Computed values

With r²SCAN, we obtain for Y₃Zr₂Sn₂Sb (P4/nmm) (remark: the magnetic order is undecided) a maximum on-site magnetic moment of 0.30 Bohr magnetons, a magnetization of 0.00 T, a Fermi-level spin polarization magnitude of 0.00 % and an energy of the lowest non-ferromagnetic order relative to the ferromagnetic state of -3 meV per magnetic atom.